Computed values

When the gas-phase dissociation WCl5(NHtBu) → WCl5 + NHtBu is calculated with ωB97M-V//ωB97X-D3(BJ) (remark: not checked against measurements), the bond dissociation energy at 0 K is 2.00 eV.

When the gas-phase dissociation P(NH2)(NHtBu)2 → P(NH2)(NHtBu) + NHtBu is calculated with PBE0-D3(BJ)//ωB97X-D3(BJ) (remark: not checked against measurements), the bond dissociation energy at 0 K is 3.09 eV.

We ran ωB97M-V//ωB97X-D3(BJ) on the gas-phase dissociation TeH(NHtBu) → TeH + NHtBu (remark: not checked against measurements) and found that its bond dissociation energy at 0 K is 1.91 eV.

We ran r²SCAN-D4//ωB97X-D3(BJ) on the gas-phase dissociation ZrH(iPr)3 → Zr(iPr)3 + H (remark: not checked against measurements) and found that its bond dissociation energy at 0 K is 3.17 eV.